First-principles data

Rh2Al2Si [No. 164] was studied in MACE-MPA-0 (machine-learned potential) (remark: without LO-TO splitting), where its top optical phonon equals 310 cm⁻¹.

Within PET-OMat-S (machine-learned potential), Zr2N2Te [Immm] (remark: without LO-TO splitting) is found to have a top optical phonon of 593 cm⁻¹.

Within PET-OMat-S (machine-learned potential), InAl2AsSb2 [Cm] (remark: without LO-TO splitting) is found to have a top optical phonon of 325 cm⁻¹.

Within Stillinger-Weber (force field), ordered Hg0.5Zn0.5S0.75Te0.25 [No. 8] (remark: without LO-TO splitting) is found to have a top optical phonon of 423 cm⁻¹.

CdZn3SnO6 [R3m] was studied in SevenNet-0 (machine-learned potential) (remark: without LO-TO splitting), where its top optical phonon equals 564 cm⁻¹.

V3Co [No. 194] was studied in PET-OMat-S (machine-learned potential) (remark: without LO-TO splitting), where its top optical phonon equals 316 cm⁻¹.

Within SevenNet-0 (machine-learned potential), Nb5CN4 [R-3m] (remark: without LO-TO splitting) is found to have a top optical phonon of 536 cm⁻¹.

C7H7Cl2CuN7 [No. 2] (at 3 GPa) was studied in CHGNet 0.3.0+D3(BJ) (machine-learned potential) (remark: without LO-TO splitting), where its top optical phonon equals 3011 cm⁻¹.